DFT results

crystal; symmetry; functional; volume per atom [Å³ per atom]
Mg5Pd4In; #123; r²SCAN; 17.1
ZrRh6Si4; #187; r²SCAN; 14.1
In2S; R-3m; r2SCAN+rVV10; 24.6
La2Rh3Ir2B4; #69; r²SCAN; 14.3
Ca8Mg2Zn; #12; r²SCAN; 35.4
RaGa2O4; #182; r²SCAN; 16.5
SrAg3In3; #59; r²SCAN; 23.8
Pb2YAlS5; Cmc21; r²SCAN; 24.4
BaLa2Ir; #166; r²SCAN; 41.4
C14H12Fe2N2O6; #14; r2SCAN+rVV10; 10.8
Na2LiPbBr5; #36; r2SCAN+rVV10; 29.1
FeAsP; #31; r²SCAN; 13.8